First-principles data

At the optB88-vdW level, ordered W₀.₅Mo₀.₅Te₂ (#31) (remark: doubtful: it includes the strain energy of another functional's geometry) shows an enthalpy of formation of -0.13 eV/atom.
At the PET-OMat-S (machine-learned potential) level, ZrSnS₄ (#10) (remark: doubtful: it includes the strain energy of another functional's geometry) shows an enthalpy of formation of -0.89 eV/atom.